When a Ga(Al)-Mg(Al) pair in sapphire (aluminum oxide) (charge 0, spin 1/2, about C1 symmetry, nucleus: Mg with 6 O at 1.94 to 2.07 Å, part of the defect, 2.02 Å from the atom with the most spin) is calculated with PBEsol on HSE06 geometries (remark: the isotropic part lacks core polarization), the isotropic ²⁵Mg hyperfine coupling a is 1.73 MHz and the axial ²⁵Mg hyperfine coupling b (A∥ = a + 2b) is -0.20 MHz.
When Fe(Mg) in magnesium oxide (charge +2, spin 2, about D4h symmetry, nucleus: Mg with 6 O at 2.06 to 2.16 Å, 4.25 Å from the atom with the most spin, mean of 2 alike) is calculated with PBEsol on HSE06 geometries (remark: the isotropic part lacks core polarization), the isotropic ²⁵Mg hyperfine coupling a is -0.62 MHz and the axial ²⁵Mg hyperfine coupling b (A∥ = a + 2b) is -0.14 MHz.